Simulation summary

Compound, Symmetry, System, Theory, Remark, Weakest principal silicon-29 hyperfine coupling [MHz], ²⁹Si hyperfine parameter A2 (principal values ordered by magnitude) [MHz], ²⁹Si A-tensor eigenvalue of greatest magnitude [MHz]
diamond cubic Si, Fd-3m, "Hf interstitial (Hf_i), charge 0, spin 1, about C3v symmetry, nucleus: Si with 4 Si at 2.33 to 2.35 Å, 4.54 Å from the atom with the most spin, mean of 6 alike", HSE06, the ground state is unsure; sensitive to the k-mesh; the isotropic part lacks core polarization, -10.2, -10.3, -10.7
4H-SiC, P63mc, "Si on C's site, 4H polytype, charge +1, spin 1/2, on the quasi-cubic site of C, about C1 symmetry, nucleus: Si with 4 C at 1.88 to 1.90 Å, 4.78 Å from the atom with the most spin", HSE06, "rough, as it's sensitive to the k-mesh; the isotropic part lacks core polarization", 2.62, 13.5, 14.1
β-Si3N4, P63/m, "P on Si's site next to interstitial H, charge -1, spin 1/2, about C1 symmetry, nucleus: Si with 4 N at 1.72 to 1.74 Å, 2.59 Å from the atom with the most spin", HSE06, this charge is never the stable one; the isotropic part lacks core polarization, -13.3, -14.2, -18.6